DFT results

When Na₂S in #62 is calculated with hybrid DFT (HSE06), the computed Eg is 3.2 eV.
We ran hybrid DFT (HSE06) on TlLu₁₇Ga₁₈O₅₄ in #156 and found that its computed Eg is 4.1 eV.
We ran DD-RSH-CAM with spin-orbit coupling on NbXeF₇ in #2 and found that its computed Eg is 7.8 eV.
We ran hybrid DFT (HSE06) on In₂Se₂S in #141 and found that its computed Eg is 1.4 eV.